Calculated properties

[HSE06 ΔSCF on r2SCAN+rVV10 geometries] SiO₂(101) (α-cristobalite, single SiOH: 4.9 nm⁻²), Hf atom (in C6H16HfN2; bonded to 2 N, and to 2 O of the surface) of the adsorbed product of the step O-Hf(NEtMe)3* + H → O-Hf(NEtMe)2* + HNEtMe (earlier: Hf(NEtMe)4 binds at O-H and loses NEtMe as HNEtMe), coverage 0.61 × 10¹⁴ cm⁻² (remark: not checked against measurements; the product may have lower forms; about the mean of a spin-split line; less sure for a transition metal in a compound): Hf 4f7/2 core-level shift (CLS) referenced to Hf coordinated by 4 N in the free Hf(NEtMe)4 molecule = 0.59 eV
[HSE06 ΔSCF on r2SCAN+rVV10 geometries] hydroxylated m-HfO₂(1̄11) with terminal and bridging OH coverages of 2.3 and 2.3 nm⁻², surface Hf atom (bonded to 6 O, and to O of the adsorbate; 1.8 Å below the adsorbate-free surface's top heavy atom; one of 2 alike) beside reacted MeSO3H (split into CH3O3S (on Hf) and H (on O)), coverage 0.76 × 10¹⁴ cm⁻² (remark: its lab check passed, but had no case like this; other products may be lower; less sure for a transition metal in a compound): Hf 4f7/2 CLS relative to the substrate component = 0.14 eV